DFT results

Compound & Symmetry & Case & Method & Formation energy [eV/atom] & experiment \\
\hline
FeO & Immm & - & r2SCAN+U & -1.41 & FeO (NaCl type, Fm-3m): formation enthalpy = -266 kJ/mol \\
Ho₅YN₄ & P-3m1, #164 & - & r2SCAN & -1.60 & - \\
HfTa₃Ge₄As₄ & P4mm, #99 & - & r2SCAN & -0.48 & - \\
BaBiF & P4/nmm, #129 & - & r2SCAN+rVV10 & -2.44 & - \\
WNiB & Pnma, #62 & - & r2SCAN & -0.37 & - \\
GeSiN2 & Pna21 & - & r2SCAN & -0.54 & - \\
Ag₃TaS₄ & Pmn2₁, #31 & - & r2SCAN+rVV10 & -0.54 & - \\
LiAl5S8 & I-4m2 & - & r2SCAN & -1.27 & - \\
Rb₂HgZn₂GeTe₆ & C2/c, #15 & - & r2SCAN+rVV10 & -0.58 & - \\
SnBi & R3m, #160 & - & HSE06 & 0.05 & - \\
CsVWO₆ & Cc, #9 & NM calculation & r2SCAN & -2.48 & - \\
SrBi₂O₆ & P-31m, #162 & - & r2SCAN & -1.49 & - \\
PbHfCl6 & C2 & - & r2SCAN+rVV10 & -1.89 & - \\
ScW₃C & P4/mmm, #123 & - & r2SCAN & -0.21 & - \\
Rh₃Ir₅Sb₈Se₆S₂ & P1, #1 & - & r2SCAN & -0.58 & - \\
ordered GeTe₀.₇₅Se₀.₂₅ & R3m, #160 & - & r2SCAN+rVV10 & -0.07 & - \\